GdAl3C3 (space group P6_3/mmc, no. 194) | r2SCAN | rigidity modulus 141 GPa | elastic modulus 329 GPa | Poisson's ratio σ 0.17 | density 5.13 g/cm^3 | modulus of hydrostatic compression 164 GPa | elastic anisotropy index Aᵁ 0.02